Compound & Symmetry & Method & Remark & E_form [eV atom⁻¹] \\
\hline
SrAl2HfO6 & Imm2 & PBEsol & doubtful: it includes the strain energy of another functional's geometry & -3.2 \\
NbSi4C3Ge2 & P3m1 & SCAN & doubtful: it includes the strain energy of another functional's geometry & 0.1 \\
ZrVN2 & Pmmm & PBE & - & -1.3 \\
YGaN2 & R-3m & PET-MAD-S 1.6 (machine-learned potential) & - & -1.0 \\
IrRh2Co3 & Cm & r2SCAN & doubtful: it includes the strain energy of another functional's geometry & 0.0 \\
In5AlN6 & R3 & SevenNet-l3i5 (machine-learned potential) & - & -0.2 \\
Fe4Ni2C & Fd-3m & PBE & - & 0.1 \\
Sn4CGe3 & Amm2 & PET-OMat-S (machine-learned potential) & - & 0.4 \\
RhCo & P-6m2 & PBE & - & 0.0 \\
HfMoN2 & P-3m1 & LDA & doubtful: it includes the strain energy of another functional's geometry & -1.2 \\
TaNbN2 & P-6 & rSCAN & doubtful: it includes the strain energy of another functional's geometry & -1.4 \\
Zr2HfO6 & I4/mmm & SCAN & doubtful: it includes the strain energy of another functional's geometry & -3.8 \\
TaMoSn2S8 & Pmm2 & LDA & doubtful: it includes the strain energy of another functional's geometry & -0.5 \\
SrLa & Pm-3m & MS2 & doubtful: it includes the strain energy of another functional's geometry & 0.3 \\
Na6CSe & P-6m2 & PBEsol & - & 0.2 \\
CdPdO2 & P4/mmm & MACE-MPA-0 (machine-learned potential) & - & -0.6 \\
BiGaS2Te & Imm2 & r2SCAN & - & -0.4 \\
InGaBiCl & P6_3mc & r2SCAN+D3(BJ) & doubtful: it includes the strain energy of another functional's geometry & -0.4 \\
Ta2NbTiSi4 & Pmm2 & LAK & doubtful: it includes the strain energy of another functional's geometry & -0.3 \\
WNbV2O8 & Cmmm & LDA & - & -2.7 \\
Pb6OSe5 & C2/m & SevenNet-0 (machine-learned potential) & - & -0.6 \\
Zr2HfSiO8 & Cmm2 & MACE-MPA-0 (machine-learned potential) & - & -3.3 \\
ZrMoS4 & P-6m2 & LDA & doubtful: it includes the strain energy of another functional's geometry & -1.2 \\
half-Heusler HfCoBi & F-43m & WC & - & -0.3 \\
Al2PAs & R-3m & MACE-MPA-0 (machine-learned potential) & - & -0.3 \\
Au5Ag6In3 & P3m1 & SevenNet-0 (machine-learned potential) & - & 0.0 \\
Ba2ZrSnO6 & P4/mmm & PBE & doubtful: it includes the strain energy of another functional's geometry & -2.7 \\
PrNi9Si2 & I4_1/amd & PBE & - & -0.5 \\
CdTaO3 & Pm-3m & SevenNet-0 (machine-learned potential) & - & -2.0 \\
Ga2Al2P3Sb & Pm & r2SCAN & - & -0.5 \\
Mg2ZrSnO6 & P4/mmm & SCAN & doubtful: it includes the strain energy of another functional's geometry & -2.3 \\
ZrTiSe3Te & P2_1/m & r2SCAN+rVV10 & doubtful: it includes the strain energy of another functional's geometry & -1.3 \\